DFT results

B on Si's site next to Sc on Si's site in 4H-SiC in P63mc (4H polytype, charge 0, C1 symmetry) was studied in DFT-r2SCAN, where its average distance between the defect B atom and 2 neighboring C atoms equals 1.641 Å and its net μ_spin equals 0 Bohr magnetons.